## α-cristobalite SiO2(101) with 4.9 single silanols per nm², band of the bend of OH bonded to Si (mixed with the Si-O stretch of OH bonded to Si; motion of the slab's own bonds; the lower in wavenumber of 2 such; 2 modes per cell) at the reacting site before the step O-HfCl3* + glycol → O-HfCl2(OCH2CH2OH)* + HCl (earlier: HfCl4 binds at O-H and loses Cl as HCl), 1.6 nm² cell
r²SCAN+rVV10 results
remark: such values missed their lab check in r2SCAN+rVV10; less sure, as it couples to atoms that were held
lowest harmonic frequency in the band: 858 1/cm
upper end of the band's harmonic frequency range: 870 1/cm
harmonic wavenumber for polarization perpendicular to the surface: 869 1/cm
harmonic frequency ω as probed by a surface-parallel IR field: 859 1/cm